Simulation summary

With DFT-r2SCAN, we obtain for the Mg-Sn compound Mg3Sn5 (Cmmm) a nearest neighbours (Mg–Sn) of 3.03 Å. Calculations on the Ba-Pt-Ga compound Ba2PtGa (P21/m) with DFT-r2SCAN yield a nearest neighbours (Pt–Ga) of 2.53 Å and a nearest neighbours (Ba–Pt) of 3.26 Å. With DFT-r2SCAN, we obtain for CmZnAl3 (I4mm) a nearest neighbours (Zn–Al) of 2.41 Å and a nearest neighbours (Cm–Al) of 3.17 Å. With r²SCAN+rVV10, we obtain for BaCuSnAs2 (barium copper tin arsenide) (C2/m) a nearest neighbours (Cu–As) of 2.44 Å, a nearest neighbours (Sn–As) of 2.66 Å and a nearest neighbours (Ba–As) of 3.28 Å. Calculations on MgNb2C (P63/mmc) with DFT-r2SCAN yield a nearest neighbours (Nb–C) of 2.18 Å and a nearest neighbours (Mg–Nb) of 3.12 Å. Calculations on Na3Ce2ScS6 (sodium cerium scandium sulfide) (C2/m) with DFT-r2SCAN yield a nearest neighbours (Sc–S) of 2.64 Å, a nearest neighbours (Ce–S) of 2.84 Å and a nearest neighbours (Na–S) of 2.88 Å. With r²SCAN+rVV10, we obtain for C14H10ClNO2 (Cc) a nearest neighbours (H–N) of 1.02 Å, a nearest neighbours (C–H) of 1.08 Å, a nearest neighbours (C–O) of 1.22 Å, a nearest neighbours (C–C) of 1.38 Å, a nearest neighbours (C–N) of 1.39 Å and a nearest neighbours (C–Cl) of 1.74 Å. Calculations on Ca3NbO6 (calcium niobium oxide) (P21/c) with DFT-r2SCAN yield a nearest neighbours (Nb–O) of 1.98 Å and a nearest neighbours (Ca–O) of 2.27 Å. Calculations on ScPd2Si (scandium palladium silicide) (Cmcm) with DFT-r2SCAN yield a nearest neighbours (Pd–Si) of 2.46 Å and a nearest neighbours (Sc–Si) of 2.78 Å. Calculations on the Sc-Ru-Cu compound Sc4RuCu (P4/mmm) with DFT-r2SCAN yield a nearest neighbours (Sc–Ru) of 2.74 Å and a nearest neighbours (Sc–Cu) of 2.78 Å. Calculations on Li3BiMnO6 (C2) with r²SCAN+U yield a nearest neighbours (Mn–O) of 1.90 Å, a nearest neighbours (Li–O) of 1.96 Å and a nearest neighbours (Bi–O) of 2.08 Å. With r²SCAN+rVV10, we obtain for C9H10ClNO5S (P-1) a nearest neighbours (C–Cl) of 1.73 Å. With r²SCAN+rVV10, we obtain for Sr8Bi2Sb3 (strontium bismuth antimonide) (Cmmm) a nearest neighbours (Sr–Sb) of 3.28 Å and a nearest neighbours (Sr–Bi) of 3.34 Å. With DFT-r2SCAN, we obtain for Cs3LaAc2O6 (C2/m) a nearest neighbours (La–O) of 2.49 Å, a nearest neighbours (Ac–O) of 2.55 Å and a nearest neighbours (Cs–O) of 3.15 Å. Calculations on LaMnGeO5 (P-1) with r²SCAN+U yield a nearest neighbours (Ge–O) of 1.74 Å, a nearest neighbours (Mn–O) of 1.87 Å and a nearest neighbours (La–O) of 2.37 Å. With DFT-r2SCAN, we obtain for Cs2BaV2O7 (R-3m) a nearest neighbours (V–O) of 1.69 Å, a nearest neighbours (Ba–O) of 2.64 Å and a nearest neighbours (Cs–O) of 3.31 Å. Calculations on RbCaGeBr5 (C2/c) with r²SCAN+rVV10 yield a nearest neighbours (Ge–Br) of 2.56 Å, a nearest neighbours (Ca–Br) of 2.85 Å and a nearest neighbours (Rb–Br) of 3.40 Å. With DFT-r2SCAN, we obtain for the Ba-Sr-Ga-Al compound BaSr2Ga2Al3 (P63/mmc) a nearest neighbours (Ga–Al) of 2.68 Å, a nearest neighbours (Sr–Ga) of 3.32 Å and a nearest neighbours (Ba–Ga) of 3.69 Å. Calculations on 2H-CrS2 (P63/mmc) with r²SCAN+rVV10 yield a nearest neighbours (Cr–S) of 2.31 Å. Calculations on Ba2Pt6SbP (C2/m) with DFT-r2SCAN yield a nearest neighbours (Pt–P) of 2.35 Å, a nearest neighbours (Pt–Sb) of 2.65 Å and a nearest neighbours (Ba–Pt) of 3.18 Å. With DFT-r2SCAN, we obtain for Ti5Ta2Co2Zn (P4/mbm) a nearest neighbours (Ti–Co) of 2.36 Å, a nearest neighbours (Ti–Zn) of 2.67 Å and a nearest neighbours (Ta–Co) of 2.83 Å. Calculations on the Y-Nb-Pd compound Y2NbPd9 (P4/mmm) with DFT-r2SCAN yield a nearest neighbours (Nb–Pd) of 2.74 Å, a nearest neighbours (Pd–Pd) of 2.74 Å and a nearest neighbours (Y–Pd) of 2.86 Å. Calculations on Rb3CeP2S8 (P21) with r²SCAN+rVV10 yield a nearest neighbours (P–S) of 2.01 Å, a nearest neighbours (Ce–S) of 2.91 Å and a nearest neighbours (Rb–S) of 3.29 Å. Calculations on Ca2Ru2SnSi (calcium ruthenium tin silicide) (P4mm) with DFT-r2SCAN yield a nearest neighbours (Ru–Si) of 2.40 Å, a nearest neighbours (Ru–Sn) of 2.66 Å and a nearest neighbours (Ca–Ru) of 2.97 Å. With DFT-r2SCAN, we obtain for β-AgVO3 (C2/m) a nearest neighbours (V–O) of 1.62 Å and a nearest neighbours (Ag–O) of 2.21 Å. With DFT-r2SCAN, we obtain for the Mg-Rh-Sn compound MgRh4Sn3 (I4/mmm) a nearest neighbours (Rh–Sn) of 2.73 Å and a nearest neighbours (Mg–Rh) of 2.79 Å. Calculations on double perovskite Ba2CdWO6 with DFT-r2SCAN yield a nearest neighbours (W–O) of 1.92 Å, a nearest neighbours (Cd–O) of 2.26 Å and a nearest neighbours (Ba–O) of 2.96 Å. Calculations on C10H15ClCuN2O2S (P-1) with r²SCAN+rVV10 yield a nearest neighbours (Cu–Cl) of 2.24 Å. With DFT-r2SCAN, we obtain for Rb2TcCl2F4 (C2/m) a nearest neighbours (Tc–F) of 1.94 Å, a nearest neighbours (Tc–Cl) of 2.38 Å and a nearest neighbours (Rb–F) of 2.89 Å. Calculations on C17H10F4N2 (P-1) with r²SCAN+rVV10 yield a nearest neighbours (C–H) of 1.08 Å, a nearest neighbours (C–N) of 1.28 Å, a nearest neighbours (C–F) of 1.33 Å and a nearest neighbours (C–C) of 1.37 Å. With DFT-r2SCAN, we obtain for Cs2KAsO4 (P21/m) a nearest neighbours (As–O) of 1.69 Å, a nearest neighbours (K–O) of 2.57 Å and a nearest neighbours (Cs–O) of 2.94 Å. With DFT-r2SCAN, we obtain for Hf3TiSn2C2 (hafnium titanium tin carbide) (P3m1) a nearest neighbours (Ti–C) of 2.19 Å, a nearest neighbours (Hf–C) of 2.27 Å, a nearest neighbours (Ti–Sn) of 2.96 Å and a nearest neighbours (Hf–Sn) of 3.06 Å.